According to ωB97X-D3(BJ), gaseous GaMe2(NMe2) (name: (dimethylamido)dimethylgallium) has a central atom–ligand distance d(Ga–C) of 1.966 Å, a distance between the gallium and nitrogen atoms of 1.831 Å, a θ(C–Ga–C) of 127 ° and a carbon–gallium–nitrogen angle of 116 °.